DFT results

formula	space group	case	method	calculated smallest direct gap [eV]
GeMgRb₂Te₄	I4̄2m	biaxially strained by -1.6% in the (100) plane	r2SCAN	1.254